Computed values

| Crystal | Space group | System | Theory | Result |
|---|---|---|---|---|
| FeB-type TiSi | Pnma | +1.5% uniaxial strain along [010] | DFT (r2SCAN) | electronic density of states near the Fermi level (within about 0.2 eV) 0.270 states/eV per atom; strain-induced change in total energy 2.356 meV per atom; uniaxial stress (+ tensile, − compressive) 3.457 GPa |
| hexagonal TiMoGe₂ | P-6m2 | under biaxial strain of +2.4% in the (0001) plane | DFT (r2SCAN) | electronic density of states near the Fermi level (within about 0.2 eV) 0.620 states/eV per atom; average Fermi velocity 3.809 10⁵ m/s; strain-induced change in total energy 5.607 meV per atom; mean in-plane stress (negative in compression) 2.611 GPa |
| trigonal Zr₂MoN₃ | P-3m1 | - | r2SCAN+rVV10 | electronic density of states near the Fermi level (within about 0.2 eV) 0.475 states/eV per atom |
| orthorhombic InNi₃ | Pmmm | - | DFT-PBEsol | electronic density of states near the Fermi level (within about 0.2 eV) 1.061 states/eV per atom; average Fermi velocity 2.296 10⁵ m/s; spin polarisation of the electronic states near the Fermi level -34.63 %; largest local magnetic moment (spin contribution) 0.310 μ_B |
| CoNiGeSi | P21/m | - | DFT (LDA) | electronic density of states near the Fermi level (within about 0.2 eV) 0.411 states/eV per atom |
| L12 YAl3 | Pm-3m | - | LDA (VWN) | electronic density of states near the Fermi level (within about 0.2 eV) 0.323 states/eV per atom; average Fermi velocity 7.585 10⁵ m/s |
| hexagonal Ni₆BSi₂ | P-62m | uniaxial strain ∥ [0001]: +1.6%, transverse dimensions constant | DFT-PBEsol | electronic density of states near the Fermi level (within about 0.2 eV) 0.439 states/eV per atom; strain-induced change in total energy 1.871 meV per atom; uniaxial stress (+ tensile, − compressive) 3.745 GPa |
| TaAl | Cmmm | - | DFT-PBEsol | electronic density of states near the Fermi level (within about 0.2 eV) 0.362 states/eV per atom; average Fermi velocity 5.663 10⁵ m/s; arithmetic mean of the Voigt and Reuss shear moduli 72.23 GPa; Hill-averaged Young's modulus 189.3 GPa; VRH Poisson's ratio 0.311; isotropic aggregate VP 4.993 km/s |